First-principles data

gaseous Si(NH2)(OMe), name: amido(methoxo)silicon by B2GP-PLYP-D3(BJ)//ωB97X-D3(BJ) (remark: not checked against measurements) => vertical ionization potential 8.81 eV, adiabatic ionization energy 8.23 eV
gaseous WCl5(SH), name: pentachloro(sulfanyl)tungsten by PBE0-D3(BJ)//ωB97X-D3(BJ) (remark: not checked against measurements) => vertical ionization potential 9.85 eV, adiabatic ionization energy 9.03 eV, EA_vert 3.67 eV, adiabatic electron affinity 3.97 eV, vertical electron detachment energy of the anion 4.15 eV
gaseous MoH2, name: molybdenum dihydride by r2SCAN-D4//ωB97X-D3(BJ) (remark: not checked against measurements) => vertical ionization potential 8.42 eV, ionization energy (adiabatic, cation rearranged) 7.32 eV, EA_vert 0.34 eV, adiabatic electron affinity 0.97 eV, vertical electron detachment energy of the anion 2.40 eV
gaseous RhCp(CO)(py), name: carbonyl(cyclopentadienyl)(pyridine)rhodium by r2SCAN-D4//ωB97X-D3(BJ) (remark: not checked against measurements) => vertical ionization potential 6.14 eV, adiabatic ionization energy 6.01 eV, EA_vert 0.20 eV, adiabatic electron affinity 0.55 eV, vertical electron detachment energy of the anion 0.61 eV
gaseous SiEt2, name: diethylsilicon by B2GP-PLYP-D3(BJ)//ωB97X-D3(BJ) (remark: not checked against measurements) => vertical ionization potential 7.89 eV, adiabatic ionization energy 7.46 eV, EA_vert 0.38 eV, vertical electron detachment energy of the anion 0.57 eV
gaseous SiH2=NH, name: silanimine by r2SCAN-D4//ωB97X-D3(BJ) (remark: this method's mean absolute error is over its lab check's limit) => vertical ionization potential 9.79 eV, adiabatic electron affinity 0.61 eV
gaseous SeCl(NHMe), name: chloro(methylamido)selenium by B2GP-PLYP-D3(BJ)//ωB97X-D3(BJ) (remark: not checked against measurements) => vertical ionization potential 8.87 eV, adiabatic ionization energy 8.39 eV, AEA (anion consists of loosely bound fragments) 1.86 eV, anion VDE (anion is a weakly bound complex of fragments) 4.15 eV
gaseous RuCp(SiH3)(CO)2, name: dicarbonyl(cyclopentadienyl)(silyl)ruthenium by B2GP-PLYP-D3(BJ)//ωB97X-D3(BJ) (remark: not checked against measurements) => vertical ionization potential 8.50 eV, adiabatic ionization energy 8.00 eV, adiabatic electron affinity 0.44 eV, vertical electron detachment energy of the anion 1.43 eV
gaseous PCl2(SH), name: dichloro(sulfanyl)phosphine by PBE0-D3(BJ)//ωB97X-D3(BJ) (remark: not checked against measurements) => vertical ionization potential 9.67 eV, adiabatic ionization energy 9.09 eV, adiabatic electron affinity 1.48 eV, vertical electron detachment energy of the anion 3.34 eV
gaseous MoF(NH2), name: amidofluoromolybdenum by CCSD(T)//ωB97X-D3(BJ) (remark: not checked against measurements) => vertical ionization potential 8.11 eV, adiabatic ionization energy 7.75 eV, EA_vert 0.72 eV
gaseous Si(allyl)H3, name: (allyl)silane by PBE0-D3(BJ)//ωB97X-D3(BJ) (remark: not checked against measurements) => vertical ionization potential 9.26 eV, adiabatic ionization energy 8.67 eV
gaseous Pt(C2H4)(CO)2, name: dicarbonyl(ethylene)platinum by r2SCAN-D4//ωB97X-D3(BJ) (remark: not checked against measurements) => vertical ionization potential 9.24 eV, adiabatic ionization energy 8.52 eV, EA_vert 0.41 eV, adiabatic electron affinity 0.63 eV, vertical electron detachment energy of the anion 0.60 eV
gaseous TeH(SiH3), name: hydrido(silyl)tellurium by B2GP-PLYP-D3(BJ)//ωB97X-D3(BJ) (remark: not checked against measurements) => vertical ionization potential 8.65 eV, adiabatic ionization energy 8.45 eV, adiabatic electron affinity 0.01 eV, vertical electron detachment energy of the anion 1.29 eV
gaseous BF3(py), name: trifluoro(pyridine)boron by B2GP-PLYP-D3(BJ)//ωB97X-D3(BJ) (remark: not checked against measurements) => vertical ionization potential 10.97 eV, first adiabatic ionization energy (cation fragmented but still loosely held together) 9.98 eV, EA_vert 0.40 eV, adiabatic electron affinity 0.82 eV, vertical electron detachment energy of the anion 1.07 eV
gaseous Mg(OAc)2, name: bis(acetato)magnesium by B2GP-PLYP-D3(BJ)//ωB97X-D3(BJ) (remark: not checked against measurements) => vertical ionization potential 10.75 eV, ionization energy (adiabatic, cation rearranged) 10.00 eV
gaseous SeH(SH), name: hydrido(sulfanyl)selenium by r2SCAN-D4//ωB97X-D3(BJ) (remark: not checked against measurements) => vertical ionization potential 9.50 eV, adiabatic ionization energy 8.61 eV, adiabatic electron affinity 1.08 eV, vertical electron detachment energy of the anion 2.24 eV
gaseous iPr, name: isopropyl radical by B2GP-PLYP-D3(BJ)//ωB97X-D3(BJ) (remark: not checked against measurements) => vertical ionization potential 7.67 eV
gaseous InMe(iBu), name: isobutyl(methyl)indium by B2GP-PLYP-D3(BJ)//ωB97X-D3(BJ) (remark: not checked against measurements) => vertical ionization potential 6.46 eV, adiabatic ionization energy 5.51 eV, EA_vert 0.74 eV, adiabatic electron affinity 1.30 eV, vertical electron detachment energy of the anion 1.54 eV
gaseous TiCl4(NMe3), name: tetrachloro(trimethylamine)titanium by ωB97M-V//ωB97X-D3(BJ) (remark: not checked against measurements) => vertical ionization potential 10.40 eV, first adiabatic ionization energy (cation fragmented but still loosely held together) 8.14 eV, EA_vert 2.33 eV
gaseous BCl2I, name: dichloroiodoborane by CCSD(T)//ωB97X-D3(BJ) => vertical ionization potential 10.00 eV, adiabatic ionization energy 9.77 eV
gaseous ZnCl(OCH2CF3), name: chloro(2,2,2-trifluoroethoxo)zinc by ωB97M-V//ωB97X-D3(BJ) (remark: not checked against measurements) => vertical ionization potential 10.71 eV, adiabatic ionization energy 10.25 eV, adiabatic electron affinity 1.11 eV, vertical electron detachment energy of the anion 2.62 eV
gaseous ZnHEt, name: ethylhydridozinc by r2SCAN-D4//ωB97X-D3(BJ) (remark: not checked against measurements) => vertical ionization potential 9.14 eV, adiabatic ionization energy 8.60 eV
gaseous TaF4(SMe), name: tetrafluoro(methanethiolato)tantalum by B2GP-PLYP-D3(BJ)//ωB97X-D3(BJ) (remark: not checked against measurements) => vertical ionization potential 10.23 eV, adiabatic ionization energy 9.29 eV, EA_vert 0.79 eV, adiabatic electron affinity 1.30 eV, vertical electron detachment energy of the anion 1.82 eV
gaseous W(PF3)2, name: bis(trifluorophosphine)tungsten by B2GP-PLYP-D3(BJ)//ωB97X-D3(BJ) (remark: not checked against measurements) => vertical ionization potential 7.88 eV, EA_vert 1.83 eV, adiabatic electron affinity 2.15 eV, vertical electron detachment energy of the anion 2.47 eV